DFT results

HfO2 with the monoclinic P21/c structure, Sr acceptors on 9.38% of the cation sublattice, O-site vacancies (4.69%) providing charge compensation, fully relaxed, single Hf29Sr3O61 SQS | r2SCAN+rVV10 (remark: not checked against measurements) | pseudocubic short-axis length 5.156 Å | middle pseudocubic lattice parameter 5.184 Å | max(a_pc, b_pc, c_pc) 5.324 Å
decomposition of surface-bound CCO to surface-bound C2 and oxygen adatom on Mo(110) | harmonic transition-state theory on optB88-vdW//rev-vdW-DF2 (remark: the same calculation in rev-vdW-DF2 missed its lab check on barriers) | base-10 logarithm of the forward reaction rate constant in s⁻¹ at 200 °C 7.5 | base-10 logarithm of the forward reaction rate constant in s⁻¹ at 300 °C 8.4 | base-10 logarithm of the forward reaction rate constant in s⁻¹ at 400 °C 9.1 | log10 of the reverse rate constant in s⁻¹ at 300 °C, per site at unit coverages -10.6
dissociation of an isolated RuF3Cl molecule into RuF2Cl and F⁻ upon capture of a free electron | B2GP-PLYP-D3(BJ)//ωB97X-D3(BJ) (remark: not checked against measurements; a ground state's spin is unsure) | minimum energy thermochemically required for the reaction at 0 K -0.22 eV
OH-terminated amorphous HfO2 (6.7 OH nm⁻²), reaction O-H* + HfCp2Me2 → O-Hf(C5H5)2Me* + CH4 (HfCp2Me2 = bis(cyclopentadienyl)dimethylhafnium) at a full inhibitor layer of bis(dimethylamino)dimethylsilane (bound by SiMe2(NMe2)2 + H* → SiC4H12N* + C2H7N; 1.7 per nm²), lateral cell area: 1.19 nm² | rev-vdW-DF2//r2SCAN+rVV10 (remark: not checked against measurements; one patch of a glass that a learned potential made) | saddle-point energy relative to the isolated reactants 1.63 eV | energy barrier with respect to the adsorbed state 2.15 eV | E_TS(inhibited) − E_TS(uninhibited), each at its best site 1.90 eV | ΔE_rxn (separated reactants → adsorbed products) -0.29 eV | ΔE_rxn (separated reactants → separated products) -0.50 eV